[DFT-r2SCAN] trigonal In2AlN2As [P3m1] (remark: without LO-TO splitting): highest Γ-point phonon frequency = 731 cm⁻¹